Calculated properties

TiNb2Si2 (P4/mbm), In at the Si position, sublattice concentration 1/12 by rev-vdW-DF2 (remark: doubtful: it includes the strain energy of another functional's geometry) => ΔE_sub 2.68 eV